{"formula": "Mn3Os3Ga2", "sg": "No. 115", "xc": "r2SCAN with spin-orbit coupling in second variation", "r2SCAN orbital moment on the atom with the largest magnetic moment [μ_B]": 0.034}
{"formula": "CuMg2NiO4", "sg": "No. 74", "xc": "r2SCAN+U", "mass density [g/cm^3]": 5.19, "energy above the convex hull of competing phases [meV per atom]": 68}
{"formula": "Sc2Mg3Co3", "sg": "No. 123", "xc": "DFT-r2SCAN", "mass density [g/cm^3]": 4.15, "energy above the convex hull of competing phases [meV per atom]": 93, "cohesive energy per atom [eV per atom]": 3.51, "DOS(E_F) [per eV per atom]": 0.45}
{"formula": "boron oxide (B2O3)", "sg": "No. 1", "experiment": "B2O3 (amorphous): shear modulus = 6.8 GPa (glass, listed for glass transition range), Young's modulus = 17.4 GPa (293 K)", "xc": "r2SCAN+rVV10", "rigidity modulus [GPa]": 9, "Young's modulus (Y) [GPa]": 20}